Simulation summary

Formula, Symmetry, experimental value, Method, Remark, Result
Cu3Au-type Pt3Cd, -, -, OFR2, doubtful, mean Fermi velocity 4.021 10⁵ m/s
V2CGe, R-3m, "V2CGe (MAX phase, P63/mmc): bulk modulus = 165 GPa", SevenNet-0 (machine-learned potential), doubtful: the cell is unstable against strain in DFT, bulk modulus 176 GPa